## hexagonal LaMg2Ni3 (space group P6/mmm)
r2SCAN results
bulk resistivity times mean free path along the axis where the product is largest: 21.0 ×10⁻¹⁶ Ω m²

## InSbO3 (space group R3m)
r2SCAN results
shortest Sb–O distance: 2.00 Å
shortest In–O distance: 2.09 Å